* Mg5Ag6Al in C2/m, neutral aluminum-on-silver antisite defect (Al_{Ag}) (next to 6 Ag, 1 Al and 7 Mg), 24-atom cell: r²SCAN (remark: doubtful: the result may have an error that comes from the set-up or the analysis) average outward relaxation of the first-neighbor shell around the defect 0.006 Å
* Y8SbAs3Te4 in R-3m, neutral Te vacancy (site 1 of 2), 32-atom cell: r²SCAN average outward relaxation of the first-neighbor shell around the defect -0.108 Å, largest displacement magnitude among host-lattice atoms 0.120 Å